First-principles data

rev-vdW-DF2 run on Fe₃CoTe₄ [P4̄m2, No. 115], -3% equibiaxial strain in (001) finished: strain normal to the (001) plane = 3.250 %
DFT-PBEsol run on chalcopyrite InGaP₂, +3% equibiaxial strain in (001) finished: strain normal to the (001) plane = -3.172 %
DFT-PBEsol run on LaB₁₂Pb [P4/mmm, No. 123], +2% equibiaxial strain in (001) finished: strain normal to the (001) plane = -0.318 %
DFT-PBE run on LaFe₂P₂ [I4/mmm, No. 139], +0.8% equibiaxial strain in (001) finished: strain normal to the (001) plane = -1.125 %
DFT-PBE run on LaCuOSe [P4/nmm, No. 129], +2% equibiaxial strain in (001) finished: strain normal to the (001) plane = -2.262 %
DFT-PBEsol run on kesterite Cu₂ZnSnS₄, +0.8% equibiaxial strain in (001) finished: strain normal to the (001) plane = -1.022 %
DFT-PBEsol run on β-MnO2 [P42/mnm], -1.2% biaxial strain in the (001) plane finished: strain normal to the (001) plane = 0.890 %
DFT-PBE run on TaMoCo₆ [P4/mmm, No. 123], +1.5% equibiaxial strain in (001) finished: strain normal to the (001) plane = -1.381 %
DFT-PBEsol run on δ′-Ti₂N, -0.75% equibiaxial strain in (001) finished: strain normal to the (001) plane = 0.434 %
DFT-PBEsol run on Hf₂Ag [I4/mmm, No. 139], +1.5% equibiaxial strain in (001) finished: strain normal to the (001) plane = -1.951 %
DFT-PBEsol run on CsAg₂In₂As₃ [P4̄m2, No. 115], +1.5% equibiaxial strain in (001) finished: strain normal to the (001) plane = -1.788 %
DFT-PBE run on EuRu₂GaAs [I4mm, No. 107], +1.5% equibiaxial strain in (001) finished: strain normal to the (001) plane = -1.461 %
DFT-PBE run on HfNbZrTiO₈ [I4̄, No. 82], +2.4% equibiaxial strain in (001) finished: strain normal to the (001) plane = -1.538 %
DFT-PBEsol run on ScGaP₂O₈ [P4̄, No. 81], +1% equibiaxial strain in (001) finished: strain normal to the (001) plane = -0.611 %
DFT-PBEsol run on L10 PtPd, -0.5% equibiaxial strain in (001) finished: strain normal to the (001) plane = 0.720 %
DFT-PBEsol run on Mn₆InGaN₂ [P4/mmm, No. 123], -1.5% equibiaxial strain in (001) finished: strain normal to the (001) plane = 1.298 %